Calculated properties

crystal & space group & case & functional & result \\
\hline
Ag$_{6}$SbNbS$_{8}$ & P$\bar{4}$m2 & - & r2SCAN & volume 30 Å³/atom \\
Hf3B2 & P4/mbm & - & PET-OMat-S (machine-learned potential) & shear modulus (Hill average) 80.72 GPa; Young's modulus (Hill average) 206.4 GPa; elastic constant C11 267.0 GPa; elastic constant C12 98.81 GPa; elastic constant C13 113.9 GPa; elastic constant C33 215.9 GPa \\
SnMo$_{2}$Se$_{6}$ & Cm & (001) biaxial strain, ε = -2.4% & r2SCAN+D3(BJ) & volume 22 Å³/atom \\
tetragonal MoTaV4Zr2Ge4 & I4mm & at the lattice parameters of Zr2Ti4TaMoGe4 & PET-OMAD-S (machine-learned potential) & bulk modulus 132 GPa \\
Pd$_{8}$Hf & I4/mmm & +1% uniaxial deformation along [001] & AM05 & density of states within about 0.2 eV of the Fermi level 0.986 states/eV per atom \\
CoMnV$_{6}$ & Cmmm & 10 GPa & HISS & volume 11 Å³/atom \\
Ca$_{6}$SO$_{2}$I$_{6}$ & P$\bar{3}$1m & - & r2SCAN+D3(BJ) & volume 29 Å³/atom \\
Ni$_{3}$PdPtFe$_{5}$ & Amm2 & - & EAM (force field) & bulk modulus 149 GPa \\
ZrTe$_{3}$Se & Ama2 & - & HSE06 & bulk modulus 32 GPa \\
Sc$_{2}$Rb$_{2}$As$_{2}$S & I4/mmm & - & LAK & calculated band gap 0.0 eV \\
SnIn$_{4}$Au$_{2}$ & I4mm & uniaxial strain ∥ [001]: -3.6%, transverse dimensions constant & PBEsol & density of states within about 0.2 eV of the Fermi level 0.422 states/eV per atom; energy relative to the unstrained cell 8.480 meV/atom; uniaxial stress, positive in tension -3.427 GPa \\
Ni$_{8}$MoV & P4/m & +1.6% uniaxial deformation along [100] & PET-OMat-S (machine-learned potential) & volume 11 Å³/atom \\